DFT results

r2SCAN+rVV10 run on clean rutile SnO2(110) surface, reaction Sn(CH3COO)* + CH3COOH(g) → Sn(CH3COO)2* + H* (on O) at a top Sn atom (originally bonded to 5 O), 1.29 nm² cell (remark: not checked against measurements; a state may be metastable; sensitive to the slab's thickness) finished: reaction energy of the ligand's uptake = -0.98 eV
r2SCAN+rVV10 run on clean a-Al2O3, reaction Al(Me2amd)2* + H(Me2amd)(g) → Al(Me2amd)3* + H* (on O) (Me2amd = N,N'-dimethylacetamidinate) at a top Al atom (originally bonded to 3 O), 1.11 nm² cell (remark: not checked against measurements; a state may be metastable; crowded by its periodic images; one patch of a glass that a learned potential made) finished: reaction energy of the ligand's uptake = -0.66 eV
r2SCAN+rVV10 run on (100) facet of LiF, reaction Li* + F* + CH3OH(g) → Li(OCH3)* + HF(g) at a top Li atom (originally bonded to 5 F), 1.18 nm² cell (remark: not checked against measurements) finished: reaction energy of the ligand's uptake = 1.02 eV
HSE06-D3(BJ)//r2SCAN+rVV10 run on bare monoclinic HfO2(-111), reaction Hf(CH3COO)3* + CH3COOH(g) → Hf(CH3COO)4* + H* (on O) at a top Hf atom (originally bonded to 6 O), 1.31 nm² cell (remark: not checked against measurements; a state may be metastable; crowded by its periodic images; the last uptake includes an O atom's return to its site) finished: reaction energy of the ligand's uptake = -0.54 eV
HSE06-D3(BJ)//r2SCAN+rVV10 run on β-ZrF4(-111), reaction Zr(OCH3)* + F* + Si(CH3)3(OCH3)(g) → Zr(OCH3)2* + SiF(CH3)3(g) at a top Zr atom (originally bonded to 6 F), 1.80 nm² cell (remark: not checked against measurements) finished: reaction energy of the ligand's uptake = -0.20 eV
r2SCAN+rVV10 run on glassy AlOF, reaction Al(py)* + pyridine(g) → Al(py)2* (py = pyridine) at a top Al atom (originally bonded to 4 F and 2 O), in a rebuilt form of the surface, 1.39 nm² cell (remark: not checked against measurements; a state may be metastable; crowded by its periodic images; one site of one small amorphous model) finished: reaction energy of the ligand's uptake = 0.75 eV
RPBE//r2SCAN+rVV10 run on alpha-AlF3 (01-12), 5-fold coordinated site, reaction AlI* + F* + HI(g) → AlI2* + HF(g) at a top Al atom (originally bonded to 5 F), 1.92 nm² cell (remark: not checked against measurements; a state may be metastable) finished: reaction energy of the ligand's uptake = 1.47 eV
rev-vdW-DF2//r2SCAN+rVV10 run on ScF3(100) (6-fold coordinated site), reaction ScCl2* + F* + HCl(g) → ScCl3* + HF(g) at a top Sc atom (originally bonded to 6 F), 1.62 nm² cell (remark: not checked against measurements; a state may be metastable) finished: reaction energy of the ligand's uptake = 0.63 eV
r2SCAN+rVV10 run on δ-ZnCl2(100), reaction Zn* + PMe3(g) → Zn(PMe3)* at a top Zn atom (originally bonded to 4 Cl), 1.82 nm² cell (remark: not checked against measurements) finished: reaction energy of the ligand's uptake = -1.11 eV
ωB97M-V//r2SCAN+rVV10 run on bare wurtzite ZnO(10-10), reaction Zn(CF3COO)* + CF3COOH(g) → Zn(CF3COO)2* + H* (on O) at a top Zn atom (originally bonded to 3 O), 1.34 nm² cell (remark: not checked against measurements; a state may be metastable) finished: reaction energy of the ligand's uptake = -2.09 eV
RPBE//r2SCAN+rVV10 run on GaF3(01-12) (6-fold coordinated site), reaction Ga* + F* + SiCl4(g) → GaCl* + SiFCl3(g) at a top Ga atom (originally bonded to 6 F), 2.01 nm² cell (remark: not checked against measurements) finished: reaction energy of the ligand's uptake = -0.58 eV
HSE06-D3(BJ)//r2SCAN+rVV10 run on fluorinated β-Ga2O3(010) with 11.6 F/nm², reaction Ga* + F* + iPrOH(g) → Ga(OiPr)* + HF(g) at a top Ga atom (originally bonded to 3 F and 2 O), 1.37 nm² cell (remark: not checked against measurements; the surface is metastable, as it has a lower form) finished: reaction energy of the ligand's uptake = -0.52 eV
rev-vdW-DF2//r2SCAN+rVV10 run on bare bixbyite In2O3(111), reaction InCl3* + CH3CN(g) → InCl3(CH3CN)* at a top In atom (originally bonded to 5 O), 1.78 nm² cell (remark: not checked against measurements; a state may be metastable; the last uptake includes an O atom's return to its site) finished: reaction energy of the ligand's uptake = -0.69 eV
r2SCAN+rVV10 run on clean a-HfO2, reaction Hf(HCOO)* + HCOOH(g) → Hf(HCOO)2* + H* (on O) at a top Hf atom (originally bonded to 5 O), 1.19 nm² cell (remark: not checked against measurements; a state may be metastable; one patch of a glass that a learned potential made) finished: reaction energy of the ligand's uptake = -1.90 eV
rev-vdW-DF2//r2SCAN+rVV10 run on clean (100) surface of MgO, reaction Mg* + Hhfac(g) → Mg(hfac)* + H* (on O) at a top Mg atom (originally bonded to 5 O), 1.41 nm² cell (remark: not checked against measurements) finished: reaction energy of the ligand's uptake = -1.67 eV
ωB97M-V//r2SCAN+rVV10 run on bare bixbyite-type Sc2O3(111), reaction Sc* + Hacac(g) → Sc(acac)* + H* (on O) at a top Sc atom (originally bonded to 5 O), 1.67 nm² cell (remark: not checked against measurements; a state may be metastable) finished: reaction energy of the ligand's uptake = -2.50 eV